Computed values

crystal & symmetry & case & functional & remark & result \\
\hline
Ni$_6$PdPt & Fm$\bar{3}$m, cubic & - & WC & - & magnetic moment 0.57 μB/atom \\
Sc$_5$Tl$_3$ & P4/mmm, tetragonal & - & DFT-r2SCAN & doubtful: it includes the strain energy of another functional's geometry & formation energy -0.27 eV/atom \\
AlCu$_6$Ge & P4/mmm, tetragonal & - & r2SCAN+rVV10 & - & calculated band gap 0.00 eV \\
N$_4$Nb$_2$TaV & Pmm2, orthorhombic & - & PET-OMAD-S+D3(BJ) (machine-learned potential) & - & lowest optical phonon at the zone centre (negative if imaginary) 176.8 cm⁻¹ \\
FeMnTi$_2$ & Fm$\bar{3}$m, cubic & - & DFT-PBEsol & - & volume 12.5 Å³/atom \\
Hg$_2$Se$_7$Zn$_5$ & R3m, rhombohedral & - & DFT-PBEsol & - & volume 24.2 Å³/atom \\
BCo$_4$La & P6/mmm, hexagonal & in the ferromagnetic phase & DFT-PBEsol & - & density of states within about 0.4 eV of the Fermi level 1.142 states/eV per atom; spin polarisation near the Fermi level -54.66 %; largest spin moment on one atom 1.619 μB \\
Al$_5$TaTi$_6$ & P2/m, monoclinic & - & MACE-MPA-0 (machine-learned potential) & - & shear modulus (Hill average) 54.70 GPa; Young's modulus (Hill average) 143.5 GPa; Poisson's ratio (Hill average) 0.311; longitudinal speed of sound in a polycrystal 6.289 km/s; transverse speed of sound in a polycrystal 3.291 km/s; elastic Debye temperature 430.3 K \\